{"formula": "AuGe6P6", "sg": "C2/m", "xc": "r²SCAN", "density [g/cm³]": 4.71, "energy above competing phases [meV/atom]": 80, "cohesive energy [eV/atom]": 3.59, "states at Fermi level [per eV per atom]": 0.28}
{"formula": "Zn2Ge3O8", "sg": "C2/c", "xc": "r²SCAN", "density [g/cm³]": 5.70, "energy above competing phases [meV/atom]": 50, "cohesive energy [eV/atom]": 4.60, "expt.": "Zn2Ge3O8 (ordered spinel, P4332): density = 5.72 g/cm³ (X-ray density)"}
{"formula": "Ta6SrO16", "sg": "Amm2, no. 38", "xc": "r²SCAN", "density [g/cm³]": 8.01, "energy above competing phases [meV/atom]": 14, "cohesive energy [eV/atom]": 7.30}
{"formula": "KLiMn2As2", "sg": "P4/nmm", "xc": "r²SCAN", "density [g/cm³]": 3.95, "energy above competing phases [meV/atom]": 3, "cohesive energy [eV/atom]": 3.14}
{"formula": "SnRhNiTe", "sg": "P2_1/m, no. 11", "xc": "r²SCAN", "density [g/cm³]": 9.19, "energy above competing phases [meV/atom]": 77, "cohesive energy [eV/atom]": 4.22, "states at Fermi level [per eV per atom]": 0.54}
{"formula": "Nb4Ta3N8", "sg": "P-6m2, no. 187", "xc": "r²SCAN", "density [g/cm³]": 10.61, "energy above competing phases [meV/atom]": 153, "cohesive energy [eV/atom]": 7.03, "states at Fermi level [per eV per atom]": 0.31}
{"formula": "Zn2PCl", "sg": "I-42d, no. 122", "xc": "r2SCAN+rVV10", "density [g/cm³]": 3.80, "energy above competing phases [meV/atom]": 23, "cohesive energy [eV/atom]": 2.73}
{"formula": "AlB2-type scandium diboride", "xc": "r²SCAN", "density [g/cm³]": 3.67, "energy above competing phases [meV/atom]": -463, "cohesive energy [eV/atom]": 6.37, "states at Fermi level [per eV per atom]": 0.28, "expt.": "density = 3.67 g/cm³ (hexagonal, theoretical density)"}